With r2SCAN ΔSCF, we obtain for a Ga atom (neighbours O at 1.82, 1.86 and 1.87 Å; H at 1.59 Å; nearest metal Zn at 3.11 Å; 1.59 Å from the defect) at interstitial H (charge -1; as H on metal; nearest metals Ga at 1.6 Å, Zn at 1.8 Å, Ga at 2.8 Å, Ga at 2.9 Å and In at 3.1 Å) in amorphous indium gallium zinc oxide with an atomic ratio of In:Ga:Zn = 1:4:1 (remark: not checked against measurements; a learned potential made the glass; usually not the lowest form at this charge; includes a lasting rearrangement of the glass; without the cell's charged background, about 0.2 eV higher per unit of positive charge) a Ga 2p core-level binding energy shift relative to the Ga average in the defect-free film of -0.45 eV.
With r2SCAN ΔSCF, we obtain for a Ga atom (neighbours O at 1.82, 1.85, 1.88 and 1.97 Å; nearest metal Ga at 2.82 Å; 2.32 Å from the defect) at an O vacancy (charge +2; the missing O was bonded to 4 Ga; nearest metals Ga at 2.1 Å, Ga at 2.1 Å, Ga at 2.3 Å, Ga at 2.4 Å and Ga at 3.1 Å) in amorphous form of Ga$_{2}$O$_{3}$ (remark: not checked against measurements; a learned potential made the glass; without the cell's charged background, about 0.2 eV higher per unit of positive charge) a Ga 2p core-level binding energy shift relative to the Ga average in the defect-free film of 0.75 eV.